## carbon in Fd-3m, point defect Ru(C), charge +1, spin 1/2, about D2d symmetry, nucleus: Ru with 12 C at 1.82 to 2.58 Å, part of the defect and with the most spin
HSE06 results
remark: transition-metal guests' couplings missed their lab check; the orbital term is left out, and may be large
A_iso(¹⁰¹Ru): 37.2 MHz
¹⁰¹Ru anisotropic hyperfine constant b (A∥ = a + 2b): -33.9 MHz